4H-SiC, beryllium-magnesium pair (BeSi–MgSi), S = 1/2 defect in 4H, Q = -1, occupying two Si_h sites, ~C1 symmetry by r2SCAN on HSE06 geometries (remark: may be spin-contaminated) -> total spin population on the Be atoms -0.02 electrons, total spin population on the C atoms 0.93 electrons, total spin population on the Mg atoms 0.07 electrons, total spin population on the Si atoms 0.01 electrons